Compound; Symmetry; System; Method; Remark; Result
MgO; Fm-3m; Al on Mg's site next to Sc on Mg's site, charge +1, spin 1/2, about C2v symmetry, nucleus: Mg with 6 O at 2.08 to 2.35 Å, 2.99 Å from the atom with the most spin, mean of 2 alike; HSE06; the isotropic part lacks core polarization; "smallest-magnitude principal value of the ²⁵Mg hyperfine tensor -3.07 MHz; ²⁵Mg principal hyperfine coupling constant of intermediate magnitude -3.07 MHz; magnesium-25 hyperfine interaction along the principal axis of strongest coupling -4.50 MHz"
inverse spinel zinc orthostannate; P4122; substitutional K impurity at the Zn site, Wyckoff position 4c, coordinated by 4 O at an average distance of 1.99 Å; DD-RSH-CAM; "a lower state may be missing; a charge may not be stable; this method missed its lab check on levels"; PL FWHM (300 K, electron capture, initial charge 0) 0.68 eV
indium gallium zinc oxide; R3m; substitutional N impurity at the O site, ordered cell, site: O (nearest neighbors 3 Ga, 1 Zn), charge state: -1, defect conc.: 1e20 cm^-3, carrier scattering excluded; r²SCAN + T-matrix and Boltzmann transport; "this method missed its lab check on dopants that give free carriers; the defect's scattering is probably a little low; the real, disordered material conducts heat much less well"; "mode-averaged phonon-defect scattering rate at ν = 1 THz 0.076 ns⁻¹; mode-averaged phonon-defect scattering rate at ν = 1.5 THz 0.42 ns⁻¹"
gallium nitride; -; H–Ca defect pair (H_i–Ca_Ga), charge 0, atom: N with 1 H at 1.02 Å, 3 Ga at 2.00 to 2.01 Å and 1 Ca at 2.28 Å, 1.0 Å from the defect; HSE06 ΔSCF on r²SCAN geometries; such values missed their lab check; N 1s BE shift vs. pristine crystal 0.94 eV
MoF5* → MoF4* + F* on Mo(110) precovered with 10.7 H/nm²; -; in-plane cell area 1.12 nm²; optB88-vdW//rev-vdW-DF2; the same calculation in rev-vdW-DF2 missed its lab check on clean surfaces' barriers; "E_TS − E(gas-phase reactant) -3.03 eV; change in transition-state energy from the clean surface, with both energies relative to the gas 0.97 eV"
wurtzite ZnS with 33.3% Ca on the cation sublattice; -; cell and ions relaxed to zero stress, one Zn32Ca16S48 SQS cell, single ferroelectric domain; HSE06; "not checked against measurements; uncertain, as one strain is very soft"; "d33 37.3 pm/V; d31 -14.0 pm/V; d15 -10.2 pm/V"
silver; Fm-3m; unsupported (111) film with a thickness of 1.19 nm, made, thickness: 5 atomic layers, top-side adsorbate: ordered F at 6.9 atoms/nm², temperature: 300 K, transport direction: [10-1]; PBEsol on rescaled r²SCAN geometries; not checked against measurements; "G_ball/W 9.74 G₀/nm; area-normalized ballistic conductance 0.645 ×10¹⁵ S/m²; ballistic conductance per unit area normalised by its bulk value 0.697; (σ/τ)/(σ/τ)_bulk at equal constant τ 0.519; fraction of the adsorbate-free film's ballistic conductance along the same lattice direction 0.692"
α-alumina; -; Hf–Ca defect pair (Hf_Al–Ca_Al), lowest-energy configuration for each charge state; DD-r²SCAN; not checked against measurements; "(1+/0) CTL above the VBM 1.64 eV; pressure coefficient of ε(+1/0) − E_V -3 meV/GPa; pressure dependence of the (+1/0) level depth below E_C, d(E_C − E_T)/dP 54 meV/GPa"
gaseous GaH(OH2); -; name: aquahydridogallium; binary-encounter-Bethe (BEB) theory on G0W0 levels//ωB97X-D3(BJ); not checked against measurements; "electron-impact ionization rate constant (Maxwellian EEDF, T_e = 2 eV) 8.1e-16 m³/s; electron-impact ionization rate constant (Maxwellian EEDF, T_e = 3 eV) 4e-15 m³/s; electron-impact ionization rate constant (Maxwellian EEDF, T_e = 5 eV) 1.7e-14 m³/s; electron-impact ionization rate constant (Maxwellian EEDF, T_e = 10 eV) 6.4e-14 m³/s"
a-In2O3; -; "O atom (bonded to 3 In; 3.54 Å from the defect) at interstitial H (charge +1; as a hydroxyl; nearest metals In at 2.7 Å, In at 2.7 Å, In at 2.7 Å, In at 3.2 Å and In at 3.8 Å)"; r2SCAN; "such values missed their lab check; a learned potential made the glass; the structure isn't a minimum in HSE06"; "oxygen-17 quadrupolar coupling C_Q 5.76 MHz; electric-field-gradient (EFG) asymmetry η 0.30"
interstitial H in amorphous In-Ga-Zn oxide (In:Ga:Zn = 2:1:3); -; 162-atom sample no. 3, Fermi level at the conduction band minimum, against ½H2; HSE06; "a learned potential made the glass; the activation energy is too high, to judge by measurements"; ΔE_f(min) + ΔE_m(long-range) for charge state +1 0.19 eV
(101) surface of α-cristobalite SiO2 with a single-silanol density of 4.9 nm⁻²; -; "O atom (in C4H12NO3Si; bonded to O and C) of the adsorbed product of the step O-SiMe2(NMe2)* + O3 → O-SiMe(NMe2)(OOOMe)* (earlier: SiMe2(NMe2)2 binds at O-H and loses NMe2 as HNMe2), adsorbate coverage of 0.61 per nm²"; r²SCAN on r²SCAN+rVV10 geometries; the product may have lower forms; initial-state Bader charge of O (no core hole) -0.51 e
CH4 on the clean diamond(100)-(2×1) surface with symmetric dimers; -; coverage 0.99 × 10¹⁴ cm⁻², molecular state; HSE06-D3//r²SCAN+rVV10; the same calculation in r2SCAN+rVV10 missed its lab check; adsorbate binding energy E_b (more negative = stronger binding) -0.15 eV
proton dissociation step [Cr(C4H5O6)(H2O)4]^2+ <=> [Cr(C4H4O6)(H2O)4]^+ + H^+ in water; -; ligand, in any protonation state: L-tartrate; r²SCAN-D4/SMD//B3LYP-D4 with no outer waters and a literature proton hydration energy; "the same calculation in ωB97M-V/SMD missed its lab check; the method's mean absolute error on like measurements is 4.0 log units"; acid ionization constant (pK_a) at 25 °C -9.0
layered hexagonal GaN co-doped with 25 cat% Zn and 8.33 cat% Mo, held flat; -; zero stress, one Ga32Zn12Mo4N48 special quasirandom structure (SQS); LDA; not checked against measurements; "unit-cell edge length a 3.306 Å; lattice constant c 4.694 Å"
amorphous Na2Si2O5; -; one Ar atom, at one cell's bottleneck, in a ring of 3 Na, 3 Si and 6 O atoms, centred 1.04 Å from the nearest atom of the undisturbed glass, closest contact Ar to Na 2.58 Å; r²SCAN+rVV10; "not checked against measurements; a learned potential made the glass; bonds of the glass change"; "permeation activation energy E_P (maximum along the most favorable pathway through the glass, measured from the free gas) 1.75 eV; E_a for diffusion (highest transition state on the easiest route through the glass vs. the most stable site) 1.86 eV; zero-point energy (ZPE) correction to the energy barrier for permeation 0.02 eV"
non-passivated silicon(111)-(2×2) bearing adatoms and rest atoms; -; etch step COF2(g) → COF (on 1 Si) + F (on 1 Si) (COF2 breaking its C-F bond), surface area of 1.54 nm² per cell; r²SCAN+rVV10; "not checked against measurements; a barrierless path may exist; a higher saddle may lie on the way; other bonds change too; the path starts from an adduct; the saddle covers only a later part of the step; the saddle covers only part of the step"; reverse reaction barrier 2.81 eV
β-Si3N4(0001) with 6.0 NH2 and 6.0 NH per nm²; -; band of the wag of NH2 bonded to Hf and Si (one mode per cell) at the reacting site before the step N-Hf(NH2)(NMe2)2* + NH3 → N-Hf(NH2)2(NMe2)* + HNMe2 (earlier: Hf(NMe2)4 binds at N-H and loses NMe2 as HNMe2, then NH3 replaces the grafted group's NMe2 with NH2, releasing HNMe2), 1.5 nm² cell; PBEsol; "not checked against measurements; rough, from few k-points"; IR intensity per cell summed over both in-plane directions 210 km/mol
additional Au atom in organosilicate glass (SiCOH) with a 25% fraction of CH2 bridging groups; -; charge state 0, ground-state site in each structural model, averaged over models; PBEsol on r²SCAN geometries; "not checked against measurements; the glass is a bond-switching model"; "E_sol (ref. bulk Au) 3.21 eV; solution energy (atomic Au reference) -0.52 eV"
aqueous [Sn(NH3)(H2O)4]²⁺; -; roughly square pyramidal, singlet; ωB97M-V/SMD//B3LYP-D4 with no outer waters; -; "E(HOMO) -9.961 eV; E_LUMO (possibly a diffuse state) 0.548 eV; continuum-model energy of solvation -888.0 kJ/mol; electric dipole moment with respect to the center of mass 5.09 D"
dissociation of SiHF* into SiH* and F* on the Si-terminated HfSi(210) surface (lattice parameters b < c < a); -; -; RPBE//rev-vdW-DF2; not checked against measurements; energy change of the surface reaction, each species adsorbed on its own -0.28 eV
hexagonal lanthanum oxide; -; substitutional C impurity at the O site, overall spin moment 1 μB when the defect charge is +3, 2 μB when it is +2, metastable arrangement when it is +3; HISS; "one charge is never the lowest (negative U); such barriers missed their lab check, and real ones can be far lower"; Marcus barrier for electron capture in charge state +3 0.91 eV
a Si dangling bond (backed by two C and one N) near the interface of nitrided SiO2 on 4H-SiC(11-20); -; 0.6 Å into the 4H-SiC from interface 1, total charge 0, reaction: Si-H + NH3 → Si-NH2 + H2; r²SCAN+rVV10 + transition-state theory with a kT/h prefactor; "one path at one site in one model; the bonds that change differ from those named; not checked against measurements"; "log10(k_f/s⁻¹) with zero-point energy correction at 125 °C 2.0; log10(k_f/s⁻¹) with zero-point energy correction at 400 °C 6.7; base-10 logarithm of the reverse rate constant (s⁻¹) including zero-point energy at 125 °C -8.9; base-10 logarithm of the reverse rate constant (s⁻¹) including zero-point energy at 400 °C 0.2"
a-InGaZnO (In:Ga:Zn = 4:1:1); -; "O atom (neighbours In at 2.10 Å (which has 4 O), Zn at 2.13 Å (5 O), In at 2.27 Å (6 O), In at 2.29 Å (4 O); 3.31 Å from the defect) at an O vacancy with one H 3.5 Å away (charge 0; as H on metal; the missing O was bonded to 2 In, 1 Ga and 1 Zn; the metals nearest to the vacant site are Zn at 1.9 Å, In at 1.9 Å, Zn at 2.7 Å, In at 2.7 Å and In at 3.5 Å)"; r2SCAN; "not checked against measurements; a learned potential made the glass; it may ionize in a larger cell; this form is never the stable one in HSE06"; "¹⁷O a_iso -63.8 MHz; ¹⁷O hyperfine principal value (smallest in magnitude) -54.4 MHz; principal value of A(¹⁷O) with the second-largest magnitude -54.6 MHz; principal value of A(¹⁷O) with the largest magnitude -82.4 MHz"